DFT results

According to r2SCAN, the (0001) facet of Ru3Co in P63/mmc (8.3 Å thick film) (remark: doubtful: it includes the strain energy of another functional's geometry) has a surface energy of 2.70 J/m2.

According to HSE06+D3(BJ), a sheet of YBr3 in R-3 (1 layer) has a mean electron effective mass of 1.18 m_e.

At the rev-vdW-DF2 level, the (001) facet of Au6In3Sb2 in P21/c (4.9 Å thick film) (remark: doubtful: the cells may differ in a second way, such as a distortion that only some of them made, so their differences needn't come from the stated change) shows a density of states within about 0.2 eV of the Fermi level of 0.296 states/eV per atom.

At the r2SCAN level, the (100) facet of ordered Hg0.75Zn0.25Se in I-42m (15.0 Å thick film) shows a surface energy of 0.42 J/m2.

At the r2SCAN level, W substituting for Si in TaSi2 in P3112 (1 in 18) shows a substitution energy of 2.53 eV.

According to LDA, the (101) facet of Rb2PdBr4Cl2 in I4/mmm (17.6 Å thick film) has an electron affinity of 5.60 eV.

At the optB88-vdW level, the (11-20) facet of ordered Sr0.375Ca0.625 in R-3m (10.0 Å thick film) shows a work function of 2.59 eV.

At the HSE06 level, the (11-20) facet of SrZn2F6 in P-31m (10.6 Å thick film) shows a calculated band gap of 6.63 eV.

At the MACE-MPA-0 (machine-learned potential) level, the (10-10) facet of HfZr2C3 in P-3m1 (8.5 Å thick film) shows a surface energy of 3.43 J/m2.

At the HSE12s level, SnTeS4 in P2/m shows a calculated band gap of 1.25 eV.

According to r²SCAN+SOC, an As-on-S substitution (site 5 of 5) in ordered SnS1.25Se0.25Te0.5 in Pm (1/10 substitution) (remark: doubtful: it includes the strain energy of another functional's geometry) has a substitution energy of 0.91 eV.

At the r²SCAN+D3(BJ) level, a nanosheet of ordered In0.5Ga0.5Se0.75Te0.25 in Pm (3-layer slab) (remark: doubtful) shows an electron affinity of 4.80 eV.

At the r2SCAN level, MgPt6Sn in P4/mmm shows a density of states within about 0.4 eV of the Fermi level of 0.593 states/eV per atom.

At the GAM level, a nanosheet of PtPd2Te3Se3 (remark: doubtful) shows an ionization energy of 4.49 eV.

According to HSE06, an I-on-Te substitution (5-fold site) in Ge2SbTe4 in P-1 (1/20 substitution) has a substitution energy of -0.59 eV.

At the HSE06 level, the (110) surface of Cs2NaFeCl6 double perovskite in Fm-3m (14.5 Å film) shows an electron affinity of 4.70 eV.

According to PBEsol, a Rh-on-Re substitution in ReSTe in F-43m (1/16 substitution) has a substitution energy of 0.82 eV.

According to HSE06, the (101) facet of Sc3PtNi2 in P4/mmm (12.0 Å thick film) has a density of states within about 0.2 eV of the Fermi level of 0.455 states/eV per atom.

According to PET-OMat-S (machine-learned potential), the (010) facet of TiRuSi in Pnma (5.9 Å thick film) has a surface energy of 2.37 J/m2.

According to HSE06, the (110) facet of cubic MgO2 (5.1 Å thick film) has an ionization energy of 5.76 eV.

At the r2SCAN level, the (110) facet of Nb5Mo4Al in P4/mmm (9.1 Å thick film) shows a work function of 4.60 eV.

According to HSE06, the (010) facet of Ag2SiTe3 in Cmc21 (3.8 Å thick film) has a calculated band gap of 2.04 eV.

At the PBEsol+DMFT level, V3RuTe6 in R-3 (remark: not the ground state) shows a largest lasting moment of a d shell in the paramagnet of 1.931 μB, a largest instantaneous moment of a d shell of 2.549 μB and a mass enhancement of the quasiparticles of 3.725.

According to HSE06, a neutral Te vacancy defect in a sheet of TeAsCl (36-atom supercell) has a calculated widest gap near the Fermi level of 1.778 eV and a calculated gap between filled and empty levels of 1.778 eV.

According to r2SCAN, IrCo2Ni in P-6m2 has a lattice constant a of 2.601 Å, a lattice constant c of 8.153 Å, a density of 12.82 g/cm³, a mean distance to the nearest neighbour of 2.498 Å and a shortest distance between two atoms of 2.465 Å.

According to PET-OMat-S (machine-learned potential), VRu3Ge2 in P4/mmm has a lowest optical phonon at the zone centre (negative if imaginary) of 74.15 cm⁻¹.

According to r2SCAN, Pb substituting for Sn in a sheet of SnPt2Se6 (1 in 4) has a lattice constant a of 6.500 Å, a height between the outermost atoms of 2.839 Å, a mean distance from the doped site to its 6 nearest neighbours of 2.794 Å and a change in area per atom of 0.692 %.

According to HSE06, the (110) facet of CaPtP in Pmc21 (7.7 Å thick film) has a calculated smallest direct gap of 0.338 eV.

At the HSE06 level, a neutral native Al interstitial in ordered In0.2Al0.8Sb in I-4m2 (30-atom supercell) shows a calculated widest gap near the Fermi level of 0.357 eV and a calculated gap between filled and empty levels of 0.000 eV.

At the PBEsol level, the (100) surface of YMn2Si2 in I4/mmm (7.7 Å film) shows a surface energy of 2.30 J/m2.

At the r2SCAN level, a K-on-Rb substitution in Rb2PdH4 in I4/mmm (1/8 substitution) shows a calculated widest gap near the Fermi level of 2.963 eV and a calculated gap between filled and empty levels of 2.963 eV.

At the r2SCAN level, ordered Sr2Ta1.5Nb0.5O7 in Amm2 shows a volume of 14.1 Å³/atom.